Simulation summary

HSE06 gives K3TlIn2I6 (space group No. 8) a Tl–neighbour distance averaged over the 6 closest atoms of 3.557 angstrom and an In–neighbour distance averaged over the 6 closest atoms of 3.543 angstrom.